DFT results

silicon at the Σ5 (310)[001] symmetric tilt grain boundary in bcc molybdenum, energetically preferred interstitial position, 0.78 nm² of boundary area per solute atom by r²SCAN (remark: this method missed its lab check) → segregation energy ΔE_seg from a bulk Mo substitutional site (negative if bound) -0.09 eV